hybrid DFT (HSE06) gives a Ru_i center in normal spinel magnesium aluminate (remark: the guest may have taken a host atom's site) a r_min(Ru–O), charge state q = +4 of 1.94 angstrom.